Crystal	Case	Method	Remark	q for E_VBM ≤ EF ≤ E_CBM in a-InGaZn₄O₇ [e]
In on Al's site near the interface of amorphous Al2O3 on amorphous InGaZn4O7	0.9 Å into the amorphous Al2O3 from interface 2, at a site bonded to 5 O	HSE06	one site in one model; shallow levels aren't counted	0.00
indium interstitial near the heterointerface of an amorphous HfO₂ film on amorphous InGaZn₄O₇	0.4 Å from interface 1 in a-HfO₂, bonded to 4 O for q = +3 and to 3 O for q = +1	TASK	one site in one model; shallow levels aren't counted; includes a wider rearrangement of the stack; its depth differs with its charge	3